Calculated properties

Task: estimate the r2SCAN result for Ce2Y2O7 (Fd-3m).
Answer: net spin moment 0.0 Bohr magnetons per atom

Task: estimate the r²SCAN+rVV10 result for Li2PdSn (Fm-3m).
Answer: net spin moment 0.0 Bohr magnetons per atom

Task: estimate the r²SCANh result for NiAu8Sc7S16 (C2/m).
Answer: net spin moment 0.0 Bohr magnetons per atom

Q: What does r²SCANh give for Ag8Cd16Al8TeS31 (Cm)?
A: The net spin moment is 0.0 Bohr magnetons per atom.

Q: What does r²SCAN+rVV10 give for Mo2TeSe3 (P2_1/m)?
A: The net spin moment is 0.0 Bohr magnetons per atom.

Task: estimate the r2SCAN result for Sm2Co5Ga2 (R-3m) (remark: 4f moments left out).
Answer: net spin moment 0.3 Bohr magnetons per atom

Task: estimate the r2SCAN result for AgPb4 (Ccce).
Answer: net spin moment 0.0 Bohr magnetons per atom

Q: What does PBEsol give for Ca2CrNbO6 (P21/c)?
A: The net spin moment is 0.0 Bohr magnetons per atom.

Q: What does r²SCAN+rVV10 give for Zr2Ag3 (P4/nmm)?
A: The net spin moment is 0.0 Bohr magnetons per atom.

Q: What does r2SCAN give for Ag2B2SeS3 (C2)?
A: The net spin moment is 0.0 Bohr magnetons per atom.

Q: What does r2SCAN give for Tb4ZnSi3 (Pmm2) (remark: 4f moments left out; the magnetic order is undecided)?
A: The net spin moment is 0.0 Bohr magnetons per atom.

Task: estimate the PBE0 result for Ca4Al2Si2O11 (C2).
Answer: net spin moment 0.0 Bohr magnetons per atom

Q: What does r2SCAN give for Ba12TiRu3O28 (P1) (remark: the magnetic order is undecided)?
A: The net spin moment is 0.1 Bohr magnetons per atom.

Q: What does r2SCAN give for RbAgZrS3 (Cmc2_1)?
A: The net spin moment is 0.0 Bohr magnetons per atom.

Q: What does r2SCAN give for TaAl7 (Fm-3m)?
A: The net spin moment is 0.0 Bohr magnetons per atom.

Task: estimate the r²SCAN+rVV10 result for LaNbGe3 (P63/mmc).
Answer: net spin moment 0.0 Bohr magnetons per atom

Q: What does r2SCAN give for Co13Pd2 (P-1)?
A: The net spin moment is 1.7 Bohr magnetons per atom.

Q: What does r²SCAN+U give for Li4Cr2Ti3V3O16 (Cm) (remark: the magnetic order is undecided)?
A: The net spin moment is 0.0 Bohr magnetons per atom.

Task: estimate the r2SCAN result for Zr2PdSb3 (P-4m2).
Answer: net spin moment 0.0 Bohr magnetons per atom

Task: estimate the r²SCANh result for Ga17O16(AsPO6)(AsO4)5 (P1).
Answer: net spin moment 0.0 Bohr magnetons per atom

Task: estimate the r2SCAN result for Sr2RhO4 (I4_1/acd) (remark: the magnetic order is undecided).
Answer: net spin moment 0.1 Bohr magnetons per atom

Task: estimate the optB86b-vdW result for ScSe2S (Cmcm).
Answer: net spin moment 0.0 Bohr magnetons per atom

Q: What does r²SCAN+rVV10 give for IrTe2 (P-3m1)?
A: The net spin moment is 0.0 Bohr magnetons per atom.

Q: What does r2SCAN give for Pd2F5 (P-1)?
A: The net spin moment is 0.0 Bohr magnetons per atom.

Q: What does r2SCAN give for UHfNb2C4 (P2/m)?
A: The net spin moment is 0.0 Bohr magnetons per atom.

Task: estimate the r2SCAN result for Fe3GaB (C2/m).
Answer: net spin moment 0.0 Bohr magnetons per atom

Task: estimate the r2SCAN result for LuSc2N3 (P-3m1).
Answer: net spin moment 0.0 Bohr magnetons per atom

Task: estimate the r2SCAN result for KCuO (Cmcm).
Answer: net spin moment 0.0 Bohr magnetons per atom

Task: estimate the r2SCAN result for LiBiSiO4 (Pna2_1).
Answer: net spin moment 0.0 Bohr magnetons per atom

Task: estimate the r²SCANh result for Pb16Ti15GeO48 (I4/mmm).
Answer: net spin moment 0.0 Bohr magnetons per atom

Q: What does r2SCAN give for CuAs2 (C2/c)?
A: The net spin moment is 0.0 Bohr magnetons per atom.

Q: What does HSE06 give for La3In5O12 (Ia-3d)?
A: The net spin moment is 0.0 Bohr magnetons per atom.